Simulation summary

Crystal, Space group, Case, Method, Remark, Result
IrIn2, "Fddd, no. 70", biaxially strained by +1.5% in the (001) plane, DFT (r2SCAN), -, volume 20.3 Å3/atom
NbCo6Mo, "P4/mmm, no. 123", -, optB86b-vdW, -, electronic DOS in a window of about ±0.2 eV centered on the Fermi energy 1.053 states/eV per atom; spin polarisation near the Fermi level -10.74 %; max. atomic spin moment m_s 0.891 Bohr magnetons
HfWO4, "C2/m, no. 12", -, hybrid DFT (HSE06), "doubtful: a missing or small moment may come from starting with too little spin, or none", computed band gap E_g 0.45 eV
ScV2Al4, "I4/mmm, no. 139", under 8 GPa pressure, TM, -, electronic DOS in a window of about ±0.2 eV centered on the Fermi energy 0.495 states/eV per atom
FeRhAl2, "P4/mmm, no. 123", -, SevenNet-0 (machine-learned potential), -, lowest optical phonon frequency at Γ (imaginary shown as negative) 140.9 1/cm
MgCdZnSe3, "P63mc, no. 186", under 1.5 GPa pressure, SCAN0, -, computed smallest valence-to-conduction band gap at the same k-point 3.099 eV; median energy of optical transitions 7.678 eV
AgCr4MnSe8, F-43m, "-2.4% biaxial strain in the (001) plane, other dimensions held", DFT (r2SCAN), -, total magnetic moment per atom 1.14 μB per atom
MgAgAlSe3, "Cm, no. 8", -, DFT (r2SCAN), -, ρ 4.354 g/cm^3; mean distance to the closest neighbouring atom 2.449 Å; unit cell dimension a 13.74 Å; b-axis lattice constant 4.056 Å; lattice constant c 6.014 Å; lattice parameter β (conventional cell) 115.7 degrees